silver mercury aluminum telluride AgHg2AlTe4 (I-42m, No. 121), (102) surface; r²SCAN+rVV10; specific surface energy 0.36 J/m^2